compound, functional, remark, thickness increment Δt [Å], ΔE per cation vs. crystalline oxide [eV]
amorphous SiO2/HfO2 gate stack with 50% Po–50% Ta oxide dipole layer, DFT-r2SCAN, a learned potential made the glass, 3.22, 0.084
amorphous SiO2/HfO2 with an oxide layer of 75% Ge and 25% Zr, DFT-r2SCAN, a learned potential made the glass, 2.74, 0.400
amorphous SiO2/HfO2 gate stack with 75% Yb–25% P oxide dipole layer, DFT-r2SCAN, a learned potential made the glass, 2.77, -0.189